CaGeSeO6 [P312] (at 600 K) was studied in r2SCAN, where its median velocity of phonons carrying heat along the best-conducting direction equals 3.1 km s⁻¹ and its median phonon lifetime (heat-carrying modes, κ_max direction) equals 4.1 ps.
Nd3UO6Cl3 [P63/m] (at 300 K) was studied in r2SCAN, where its median velocity of phonons carrying heat along the best-conducting direction equals 2.0 km s⁻¹ and its median phonon lifetime (heat-carrying modes, κ_max direction) equals 3.7 ps.
Within r2SCAN, B3AsO6 [C2] (at T = 300 K) is found to have a median velocity of phonons carrying heat along the best-conducting direction of 3.8 km s⁻¹ and a median phonon lifetime (heat-carrying modes, κ_max direction) of 2.2 ps.
Within r²SCAN+rVV10, BiCuS2 [Pnma] (at 300 K) is found to have a v_median of heat carriers along the axis of smallest κ of 1.2 km s⁻¹ and a median relaxation time of heat-carrying phonons along the lowest-κ direction of 47 ps.